First-principles data

GaMgRhSc (No. 216) | r2SCAN | 4p orbital population per Ga atom (occupied states) 2.9 | barycentre of the filled part of the Ga 4p band referenced to the Fermi energy -2.70 eV
Ba₃Fe₂O₉Zn (No. 164) | r²SCAN+U | 5p orbital population per Ba atom (occupied states) 5.9 | barycentre of the filled part of the Ba 5p band referenced to the Fermi energy -9.75 eV | 3d orbital population per Zn atom (occupied states) 9.8 | barycentre of the filled part of the Zn 3d band referenced to the Fermi energy -5.41 eV | 3d orbital population per Fe atom (occupied states) 5.7 | barycentre of the filled part of the Fe 3d band referenced to the Fermi energy -5.41 eV
AgLa₄Pt₃ (No. 25) | r2SCAN | 4d orbital population per Ag atom (occupied states) 9.7 | barycentre of the filled part of the Ag 4d band referenced to the Fermi energy -5.57 eV
Am₅N₆Y (No. 12) | r2SCAN | 4d orbital population per Y atom (occupied states) 1.4 | barycentre of the filled part of the Y 4d band referenced to the Fermi energy -2.56 eV | 6d orbital population per Am atom (occupied states) 1.4 | barycentre of the filled part of the Am 6d band referenced to the Fermi energy -2.68 eV | 5f orbital population per Am atom (occupied states) 6.3 | barycentre of the filled part of the Am 5f band referenced to the Fermi energy -0.74 eV
C₁₈H₃₈FeN₁₄Ni (No. 2) | r²SCAN+rVV10 | 3d orbital population per Ni atom (occupied states) 8.4 | band center ε_3d − E_VBM of occupied Ni states -1.65 eV | 3d orbital population per Fe atom (occupied states) 6.8 | band center ε_3d − E_VBM of occupied Fe states -1.75 eV | 2p orbital population per C atom (occupied states) 2.7 | band center ε_2p − E_VBM of occupied C states -5.70 eV
Lu₃O₇Ta (No. 63) | r2SCAN | 2p orbital population per O atom (occupied states) 4.9 | band center ε_2p − E_VBM of occupied O states -2.43 eV
AsPtSe (No. 198) | r2SCAN | 5d orbital population per Pt atom (occupied states) 8.7 | barycentre of the filled part of the Pt 5d band referenced to the Fermi energy -4.30 eV | 4s orbital population per As atom (occupied states) 1.8 | barycentre of the filled part of the As 4s band referenced to the Fermi energy -11.67 eV | 4p orbital population per As atom (occupied states) 3.2 | barycentre of the filled part of the As 4p band referenced to the Fermi energy -4.78 eV
LaZn₅ (No. 191) | r2SCAN | 5d orbital population per La atom (occupied states) 3.2 | barycentre of the filled part of the La 5d band referenced to the Fermi energy -2.18 eV | 4f orbital population per La atom (occupied states) 0.2 | barycentre of the filled part of the La 4f band referenced to the Fermi energy -1.51 eV | 3d orbital population per Zn atom (occupied states) 10 | barycentre of the filled part of the Zn 3d band referenced to the Fermi energy -7.62 eV